Calculated properties

[PBEsol] YPtZn (I4mm), (110) surface, 12.4 Å film: density of states within about 0.2 eV of the Fermi energy = 0.456 states/eV per atom
[PBE] orthorhombic CaSn (Cmcm, no. 63), (100) surface plane, 7.2 Å thick film: E_surf = 0.77 J m⁻²
[PBE] trigonal Ba₂OS (P3m1, no. 156), (112̄0) surface plane, 4.6 Å thick film: avg. NN distance rNN = 2.577 Å, geometric slab thickness excluding atomic radii = 2.653 Å, shortest interatomic distance = 2.429 Å
[PBEsol] NiAl2O4 (Fd-3m): E_f = -2.33 eV per atom; vs experiment: formation enthalpy = -1915.9 kJ/mol (298 K)